We ran HSE06 on an As interstitial defect in beta-SiC (remark: a lower state may be missing; the guest may have taken a host atom's site; this method missed its lab check on levels) and found that its zero phonon line (hole capture at charge +1) is 1.17 eV, its relaxation energy (hole capture at charge +1) is 0.41 eV, its mean phonon energy (hole capture at charge +1) is 125 meV, its lower bound on the Huang Rhys factor (hole capture at charge +1) is 3.3, its classical barrier to nonradiative capture (hole capture at charge +1) is 0.36 eV and its emission peak if radiative (hole capture at charge +1) is 0.76 eV.

We ran r²SCAN with HSE06 band edges on interstitial W in rutile TiO2 (P42/mnm) (remark: a lower state may be missing; the guest may have taken a host atom's site) and found that its zero phonon line (hole capture at charge +4) is 2.41 eV, its relaxation energy (hole capture at charge +4) is 0.63 eV, its mean phonon energy (hole capture at charge +4) is 72 meV, its lower bound on the Huang Rhys factor (hole capture at charge +4) is 8.7, its classical barrier to nonradiative capture (hole capture at charge +4) is 1.27 eV and its emission width at 300 K (hole capture at charge +4) is 0.53 eV.

When a Zn interstitial defect in cubic Y2O3 is calculated with r²SCAN with HSE06 band edges (remark: a lower state may be missing), the zero phonon line (hole capture at charge 0) is 3.92 eV, the relaxation energy (hole capture at charge 0) is 1.15 eV, the mean phonon energy (hole capture at charge 0) is 59 meV, the lower bound on the Huang Rhys factor (hole capture at charge 0) is 19.7, the classical barrier to nonradiative capture (hole capture at charge 0) is 1.66 eV and the emission width at 300 K (hole capture at charge 0) is 0.68 eV.

We ran r²SCAN with HSE06 band edges on a Mg interstitial defect in Si2CN4 (Aea2, No. 41) (remark: a lower state may be missing; the carriers may be the host's own) and found that its zero phonon line (hole capture at charge +1) is 3.03 eV, its relaxation energy (hole capture at charge +1) is 2.12 eV, its mean phonon energy (hole capture at charge +1) is 98 meV, its lower bound on the Huang Rhys factor (hole capture at charge +1) is 21.5 and its classical barrier to nonradiative capture (hole capture at charge +1) is 0.10 eV.

When a Ni atom occupying a B lattice site in cubic BN is calculated with r²SCAN with HSE06 band edges (remark: this method missed its lab check on levels), the zero phonon line (hole capture at charge -1) is 3.15 eV, the relaxation energy (hole capture at charge -1) is 0.47 eV, the mean phonon energy (hole capture at charge -1) is 118 meV, the lower bound on the Huang Rhys factor (hole capture at charge -1) is 4.0, the classical barrier to nonradiative capture (hole capture at charge -1) is 3.85 eV and the emission width at 300 K (hole capture at charge -1) is 0.56 eV.

We ran r²SCAN with HSE06 band edges on a Se atom occupying a Si lattice site in beta-MoSi2 (P6222, No. 180) (remark: an unsure finite-size correction; a charge may not be stable; this method missed its lab check on levels) and found that its zero phonon line (electron capture at charge +2) is 0.28 eV, its relaxation energy (electron capture at charge +2) is 0.07 eV and its emission width at 300 K (electron capture at charge +2) is 0.14 eV.

When a Ti atom occupying an Al lattice site in ScAl7N8 (Cm, No. 8) (an ordered alloy, on the 2a site with 4 N neighbours at a mean 1.91 Å) is calculated with r²SCAN with HSE06 band edges (remark: this method missed its lab check on levels), the zero phonon line (hole capture at charge 0) is 3.76 eV, the relaxation energy (hole capture at charge 0) is 0.80 eV, the mean phonon energy (hole capture at charge 0) is 80 meV, the lower bound on the Huang Rhys factor (hole capture at charge 0) is 10.1, the classical barrier to nonradiative capture (hole capture at charge 0) is 2.73 eV and the emission width at 300 K (hole capture at charge 0) is 0.62 eV.

When a Bi atom occupying a Mo lattice site in molybdenite (MoS2) (P63/mmc, No. 194) is calculated with HSE06 (remark: this method missed its lab check on levels), the zero phonon line (electron capture at charge 0) is 0.99 eV, the relaxation energy (electron capture at charge 0) is 0.03 eV, the emission peak if radiative (electron capture at charge 0) is 0.96 eV and the emission width at 300 K (electron capture at charge 0) is 0.09 eV.

When a Fe atom occupying an Al lattice site in corundum (Al2O3) is calculated with r²SCAN with HSE06 band edges (remark: this method missed its lab check on levels), the zero phonon line (hole capture at charge -1) is 4.58 eV, the relaxation energy (hole capture at charge -1) is 1.09 eV, the mean phonon energy (hole capture at charge -1) is 89 meV, the lower bound on the Huang Rhys factor (hole capture at charge -1) is 12.2, the classical barrier to nonradiative capture (hole capture at charge -1) is 2.82 eV and the emission width at 300 K (hole capture at charge -1) is 0.76 eV.

We ran DD-RSH-CAM on Rh on Zn's site in wurtzite ZnO (P63mc) (remark: a charge may not be stable) and found that its zero phonon line (electron capture at charge +1) is 2.06 eV, its relaxation energy (electron capture at charge +1) is 0.80 eV, its mean phonon energy (electron capture at charge +1) is 70 meV, its lower bound on the Huang Rhys factor (electron capture at charge +1) is 11.5, its classical barrier to nonradiative capture (electron capture at charge +1) is 0.49 eV and its emission peak if radiative (electron capture at charge +1) is 1.26 eV.

We ran HSE06 on a Co atom occupying a Hf lattice site in m-HfO2 (remark: this method missed its lab check on levels) and found that its zero phonon line (electron capture at charge -1) is 3.53 eV, its relaxation energy (electron capture at charge -1) is 0.97 eV, its mean phonon energy (electron capture at charge -1) is 74 meV, its lower bound on the Huang Rhys factor (electron capture at charge -1) is 13.1, its classical barrier to nonradiative capture (electron capture at charge -1) is 1.68 eV and its emission peak if radiative (electron capture at charge -1) is 2.56 eV.

We ran r²SCAN with HSE06 band edges on a Cu atom occupying a Si lattice site in sinoite (Si2ON2) (remark: this method missed its lab check on levels) and found that its zero phonon line (electron capture at charge -1) is 3.48 eV, its relaxation energy (electron capture at charge -1) is 0.66 eV, its mean phonon energy (electron capture at charge -1) is 105 meV, its lower bound on the Huang Rhys factor (electron capture at charge -1) is 6.3, its classical barrier to nonradiative capture (electron capture at charge -1) is 3.00 eV and its emission width at 300 K (electron capture at charge -1) is 0.63 eV.

We ran r²SCAN with HSE06 band edges + a polaron self-interaction correction on a Hf atom occupying a Ga lattice site in GaAl7N8 (Cm, No. 8) (an ordered alloy) (remark: this method missed its lab check on levels) and found that its zero phonon line (hole capture at charge 0) is 4.58 eV, its relaxation energy (hole capture at charge 0) is 0.72 eV, its mean phonon energy (hole capture at charge 0) is 80 meV, its lower bound on the Huang Rhys factor (hole capture at charge 0) is 9.0, its classical barrier to nonradiative capture (hole capture at charge 0) is 5.16 eV and its emission width at 300 K (hole capture at charge 0) is 0.59 eV.

When a N atom occupying an O lattice site in quartz (SiO2) (P3221, No. 154) is calculated with DD-RSH-CAM (remark: this method missed its lab check on levels), the zero phonon line (hole capture at charge -1) is 6.03 eV, the relaxation energy (hole capture at charge -1) is 1.39 eV, the mean phonon energy (hole capture at charge -1) is 114 meV, the lower bound on the Huang Rhys factor (hole capture at charge -1) is 12.1, the classical barrier to nonradiative capture (hole capture at charge -1) is 3.89 eV and the emission peak if radiative (hole capture at charge -1) is 4.64 eV.

When a Ce atom occupying a Zr lattice site in ZrO2 (P42/nmc, No. 137) is calculated with HSE06 (remark: not checked against measurements), the zero phonon line (hole capture at charge -1) is 3.69 eV, the relaxation energy (hole capture at charge -1) is 1.03 eV, the mean phonon energy (hole capture at charge -1) is 72 meV, the lower bound on the Huang Rhys factor (hole capture at charge -1) is 14.3, the classical barrier to nonradiative capture (hole capture at charge -1) is 1.74 eV and the emission peak if radiative (hole capture at charge -1) is 2.67 eV.

When a Ga atom occupying a W lattice site in 2H-WSe2 is calculated with DD-RSH-CAM (remark: this method missed its lab check on levels), the zero phonon line (electron capture at charge 0) is 0.95 eV, the relaxation energy (electron capture at charge 0) is 0.07 eV, the emission peak if radiative (electron capture at charge 0) is 0.88 eV and the emission width at 300 K (electron capture at charge 0) is 0.14 eV.